short-circuited Ru(0001)/Pca2_1-Hf0.5Zr0.5O2(111)/Ru(0001) heterostructure, 6 cation planes thick, ordered alloy, hcp Ru strained to fit the film, abrupt single-domain model, polarization counted from cubic fluorite, with 1/4 O removed for each outermost cation at its top interface, polarized toward the top interface; TASK on r2SCAN+rVV10 geometries (remark: not checked against measurements); change in the top electron barrier on going from the stoichiometric to the off-stoichiometric interface: -0.18 eV
short-circuited Mo(110)/Pca2_1-Hf0.5Zr0.5O2(001)/Mo(110) heterostructure, 8 cation planes thick, ordered alloy, bcc Mo strained to fit the film, abrupt single-domain model, polarization counted from cubic fluorite, with 1/2 O removed and 1/2 F added for each outermost cation at its top interface, polarized away from the top interface; r2SCAN+rVV10 (remark: not checked against measurements); change in the top electron barrier on going from the stoichiometric to the off-stoichiometric interface: -0.07 eV
a shorted capacitor of polar (Pca21) Hf0.5Zr0.5O2 (001) between W(110) electrodes, 8 cation planes thick, ordered alloy, bcc W strained to fit the film, abrupt single-domain model, polarization counted from cubic fluorite, with Ta in place of all the outermost cations and 1/2 O added for each outermost cation at its top interface, polarized away from the top interface; RPBE on r2SCAN+rVV10 geometries (remark: not checked against measurements); change in the top electron barrier on going from the stoichiometric to the off-stoichiometric interface: 0.29 eV